Simulation summary

r2SCAN+rVV10, from the Fermi surface gives InSn3 (space group Pm-3m) a ⟨ħω_p⟩ of 9.94 eV.
DFT-PBEsol gives Na3Ca5Bi6 (space group R3) an atomic volume of 31.1 A^3/atom.
r2SCAN with the coupling to phonons predicts that V5B6 (space group Cmmm) has a Sommerfeld coefficient γ (r2SCAN, SOC-corrected where applicable) of 10.87 mJ/(mol K²).
AMSET without the carriers' screening of phonons (r2SCAN's bands fitted to HSE06's, with spin-orbit coupling) gives ordered Cd0.5Zn0.5Sb (space group Pca21) (temperature: 600, bands: hse06, carriers: holes, doping: 19) a hole mobility at 600 K (AMSET) of 111 cm²/Vs, an AMSET-calculated p-type mobility at 600 K along the axis with the second-highest mobility of 65 cm²/Vs, a relative contribution of polar optical phonons to hole scattering in the pure crystal at 600 K of 97 %, a 1/τ_POP (holes, pure crystal, 600 K) of 48.9 per ps, a hole mobility at p = 10¹⁹ cm⁻³ and 600 K (AMSET) of 101 cm²/Vs and an electrical conductivity σ computed with AMSET for 10¹⁹ cm⁻³ hole doping at 600 K of 162 S/cm.
r2SCAN, from the Fermi surface gives Ti3Pd2CuO (space group Fd-3m) a ⟨ħω_p⟩ of 2.33 eV.
phonons at Γ and the response to a field (r2SCAN+D4) gives ZrAt2 (space group P63/mmc) (temperature: 600, bands: hse06, carriers: electrons, doping: 19) a low-frequency dielectric constant used as input to AMSET of 12.5 and an effective PO phonon energy ħω_PO of 26 meV.
DFT (r2SCAN) gives NaCu2O3 (space group Pmmn) (spin-orbit: if heavy) an electrical resistivity due to phonon scattering at room temperature in the direction of highest conductivity (r²SCAN plus any spin-orbit coupling correction) of 7.78 μΩ cm, a maximum-to-minimum directional resistivity ratio from r2SCAN with any spin-orbit coupling correction of 125.92, a r2SCAN Ziman electron-phonon resistivity at 77 K, SOC-corrected where applicable of 2.24 μΩ cm, a r2SCAN phonon-limited temperature coefficient of resistivity α at room temperature with any correction for spin-orbit coupling of 0.453 % per K, a r2SCAN Drude scattering time τ of electrons at room temperature, including any SOC correction of 20.4 fs and a Drude plasma energy at the r2SCAN level, with any correction for the spin-orbit interaction of 3.29 eV.
r2SCAN+U gives Na3SrFe2(PO4)3 (space group R-3c) a highest magnetic moment on any atom of 3.46 Bohr magnetons, a magnetization of 0.00 T and an energy advantage of parallel spin alignment over the best alternative arrangement of -4.3 meV per magnetic atom.
DFT (r2SCAN) gives Sm2Hf2O7 (space group Fd-3m) (remark: 4f moments left out) a magnetic moment of 0.00 μ_B/atom.
Boltzmann equation in PET-MAD, on a structure that the potential relaxed and DFT didn't gives CuRhO2 (space group R-3m) (temperature: 300) a mean LTC at room temperature (phonon Boltzmann equation, machine-learned force field) of 52.55 W/(m K), a lattice thermal conductivity along the most conductive direction at room temperature from the Boltzmann transport equation with a machine-learned potential of 54.04 W/(m K), a lattice thermal conductivity along the least conductive direction at room temperature (BTE, machine-learned potential) of 51.80 W/(m K), a MLIP-based Boltzmann-transport lattice thermal conductivity anisotropy (highest/lowest direction) at room temperature of 1.04, an average isotopically pure lattice thermal conductivity at room temperature (BTE, machine-learning potential) of 53.82 W/(m K) and a mean relative phonon linewidth at room temperature (BTE, machine-learning potential) of 2.19 %.
r2SCAN+rVV10 predicts that V2Mo2O11 (space group R-3m) has a mass per unit volume of 3.80 g/cm3, an energy above the convex hull of competing phases of 117 meV per atom and a cohesive energy E_c of 5.72 eV per atom.
DFT-PBEsol gives Zr7MnCo12CuSn7 (space group F-43m) a ΔE_f of -0.40 eV per atom.
r2SCAN+rVV10 gives ordered SnTe0.5Se0.5 (space group Pmc21) a magnetic moment of 0.00 μ_B/atom.
hybrid DFT (HSE06) gives ordered SnTe0.25Se0.75 (space group Pm) a theoretical direct gap E_g^dir of 1.20 eV.
hybrid DFT (HSE06) gives BaHo2NiO5 (space group Immm) (remark: 4f levels left out) a theoretical bandgap of 3.61 eV.
DFT (r2SCAN) predicts that the (111) face of Cu7SnS8 (space group F-43m) has a surface energy γ of 0.39 J m⁻².